Calculated properties

Measurements on Na3PO4 (P-421c) find a formation enthalpy of -457 kcal/mol (298 K). SevenNet-0 (machine-learned potential) predicts that Na3PO4 in I-42m has a formation energy of -2.20 eV per atom. PET-OMat-S (machine-learned potential) gives ordered In0.5Al0.5P0.75Sb0.25 in R3m a lowest optical phonon at the zone centre (negative if imaginary) of 41.30 cm⁻¹. r2SCAN predicts that Ga2Na2OSe3 in C2 (remark: without LO-TO splitting) has a highest zone-center phonon frequency of 623 cm⁻¹. r2SCAN+D3(BJ) predicts that Ga3Tl3SeS2Te3 in P1 has a calculated band gap of 0.58 eV. As measured, P (fibrous red phosphorus, P-1) at ambient pressure has a band gap of 1.9 eV. DD-r2SCANH predicts that white P in P-1 (external pressure of 0.5 GPa) has a calculated band gap of 4.08 eV. DD-RSH-CAM gives BiCaKI6 in P312 a calculated band gap of 4.54 eV. r2SCAN gives Cu4AuZr in F-43m (+1.6% biaxial strain parallel to (111)) a lowest optical phonon at the zone centre (negative if imaginary) of 97.01 cm⁻¹. LDA gives MnPd2In in Fm-3m (at 2.5 GPa) (remark: without LO-TO splitting) a highest zone-center phonon frequency of 202 cm⁻¹. LDA predicts that Al5Ir in Pmmm has a density of states within about 0.2 eV of the Fermi level of 0.370 states/eV per atom. rVV10 predicts that CaPb2I6 in C2/m has a volume of 42.0 Å³ per atom. PBEsol gives ordered Cs0.25K0.25Rb0.5BrF in Amm2 a longitudinal speed of sound in a polycrystal of 2.821 km/s, a transverse speed of sound in a polycrystal of 1.359 km/s and an elastic Debye temperature of 152.1 K. PBEsol gives TaVGa2 in Amm2 (-0.8% biaxial strain in the (001) plane) a lowest optical phonon at the zone centre (negative if imaginary) of 62.97 cm⁻¹.